Calculated properties

1. K4Mg3VF12 (Im-3m): r²SCAN+U energy above hull (E_hull) 2 meV/atom, mass per unit volume 3.25 g cm⁻³